Computed values

We ran PBEsol on HSE06 geometries on a Ga vacancy in GaN (gallium(III) nitride) (charge 0, spin 3/2, about C3v symmetry, nucleus: Ga with 4 N at 1.94 to 1.96 Å, 4.93 Å from the atom with the most spin) and found that its ⁶⁹Ga quadrupole coupling constant is 3.24 MHz and its site spin magnetisation (Voronoi-cell integration) is -0.001 electrons. We ran HSE06 on a defect pair of Al substituting for Ga and an O self-interstitial in beta-gallium(III) oxide in #12 (charge +1, spin 1/2, on the Ga site with 6 O at a mean 2.00 Å, about C1 symmetry, nucleus: Ga with 6 O at 1.91 to 2.09 Å, 2.91 Å from the atom with the most spin) and found that its ⁶⁹Ga quadrupole coupling constant is -13.9 MHz, its EFG asymmetry (V_xx − V_yy)/V_zz is 0.42, its site spin magnetisation (Voronoi-cell integration) is -0.002 electrons, its s-projected spin magnetization within the atom's PAW sphere is -0.001 electrons and its p-orbital spin population in the atom's PAW sphere is -0.002 electrons. When the F interstitial in InGaZnO4 (IGZO) in #10 (Ga and Zn ordered in rows, charge +2, spin 3/2, about Cs symmetry, nucleus: Ga with 5 O at 1.89 to 2.10 Å, 1.9 Å from the atom with the most spin) is calculated with PBEsol on HSE06 geometries, the ⁶⁹Ga quadrupole coupling constant is 7.73 MHz and the site spin magnetisation (Voronoi-cell integration) is -0.006 electrons.